Formula & Space group & System & Theory & Result \\
\hline
orthorhombic titanium disilicide & Fddd, No. 70 & Cr hopping between interstitial positions, a is the shortest and c the longest lattice vector & DFT (r2SCAN) & q$_{Bader}$(Cr) at the transition state -0.55 e; transition-state chromium magnetic moment 0 Bohr magnetons; saddle-point relaxation volume 20.9 Å^3; minimum Cr-Si distance at the transition state 2.13 Å; minimum Cr-Ti distance at the transition state 2.48 Å \\
cubic platinum dialuminide & Fm$\bar{3}$m, No. 225 & Cr diffusing by the vacancy mechanism, replacing aluminum, with an aluminum-site vacancy as its partner & DFT (r2SCAN) & Bader charge on Cr in the most stable configuration 0.89 e; local magnetic moment on Cr in the most stable configuration 3.42 Bohr magnetons; relaxation volume in the lowest-energy state -4.2 Å^3; shortest Cr-Pt distance in the lowest-energy state 2.58 Å; shortest Cr-Al distance in the lowest-energy state 2.93 Å \\
tetragonal ditungsten nitride & I4$_1$/amd, No. 141 & Cr hopping between interstitial positions & DFT (r2SCAN) & q$_{Bader}$(Cr) at the transition state 0.46 e; transition-state chromium magnetic moment 0 Bohr magnetons; saddle-point relaxation volume 18.0 Å^3; minimum Cr-N distance at the transition state 2.07 Å; minimum Cr-W distance at the transition state 2.14 Å \\
RuSi & Pm-3m & Cr on Ru's site & DFT (r2SCAN) & partial charge on chromium from Bader analysis 0.30 e; magnetic moment on the Cr atom 0 Bohr magnetons; relaxation volume -3.2 Å^3; d$_{min}$(Cr-Si) 2.45 Å; d$_{min}$(Cr-Ru) 2.95 Å \\
cubic cobalt disilicide & Fm$\bar{3}$m, No. 225 & $\mathrm{Cr_{i}}$ defect & DFT (r2SCAN) & partial charge on chromium from Bader analysis 0.66 e; magnetic moment on the Cr atom 1.91 Bohr magnetons; relaxation volume 6.9 Å^3; d$_{min}$(Cr-Si) 2.44 Å; d$_{min}$(Cr-Co) 2.61 Å \\
Ni2Al3 & P-3m1 & Cr on Ni's site & DFT (r2SCAN) & partial charge on chromium from Bader analysis -0.84 e; magnetic moment on the Cr atom 3.19 Bohr magnetons; relaxation volume 8.4 Å^3; d$_{min}$(Cr-Al) 2.48 Å; d$_{min}$(Cr-Ni) 2.68 Å \\
cubic nickel disilicide & Fm$\bar{3}$m, No. 225 & $\mathrm{Cr_{Ni}}$ defect & DFT (r2SCAN) & partial charge on chromium from Bader analysis 0.03 e; magnetic moment on the Cr atom 0 Bohr magnetons; relaxation volume -2.8 Å^3; d$_{min}$(Cr-Si) 2.32 Å \\